Calculated properties

compound; space group; theory; remark; formation enthalpy [eV/atom]
NaAg3Br3I; P4/mmm, no. 123; HSE06; -; -0.8
Pb2Cd2S3Se; R-3m; mBEEF; doubtful: it includes the strain energy of another functional's geometry; -0.5
NbPd2; I4/mmm, no. 139; r2SCAN+SOC; -; -0.4
CoRuAg; I4mm; RPA@PBEsol; doubtful: it includes the strain energy of another functional's geometry; 0.4
V2In; I4/mmm; HSE06; -; 0.0
ZrPdGe; P6_3mc, no. 186; optB86b-vdW; -; -0.8
TiTa2Sb; Ama2, no. 40; r²SCAN; -; -0.2
WPtRh; I4mm, no. 107; GGA-PBEsol; -; -0.3
NaAlZrO4; I-4, no. 82; LDA; -; -3.1
Ga3AlSbAs3; Pmm2; HSE06; doubtful: it includes the strain energy of another functional's geometry; -0.4
Mg2PtAg; P4/mmm, no. 123; HSE06; -; -0.6
MgCd2ZnO4; R3m, no. 160; HSE06; -; -1.5
Ca2Cu2AsSb; P-6m2, no. 187; MS-PBEl; -; -0.7
CuAg3Zn4; P4/mmm, no. 123; HSE06; doubtful: it includes the strain energy of another functional's geometry; -0.1
Ta3Al5; Fmm2, no. 42; MACE-MPA-0 (machine-learned potential); -; -0.1
Zr3Sc2Zn; P4/mmm, no. 123; r²SCAN; -; -0.1
Li2ZnSnS3Se; P1, no. 1; r²SCAN; -; -1.0
Ti3Ru5; P-6m2, no. 187; rev-vdW-DF2; doubtful: it includes the strain energy of another functional's geometry; -0.1
YGa4AlN6; P3m1; vdW-DF3-opt1; -; -0.9
Ni3CuSi2; P6/mmm, no. 191; r²SCAN; -; -0.2
Y6MoO12; R-3, no. 148; LDA; doubtful: it includes the strain energy of another functional's geometry; -3.7
Be2Zn3Se5; R3m; GGA-PBEsol; -; -0.7
RhCdAuZn3; I4/mmm; GGA-PBEsol; -; -0.2
Li2AlH5; P4/mmm; SCAN; doubtful: it includes the strain energy of another functional's geometry; -0.2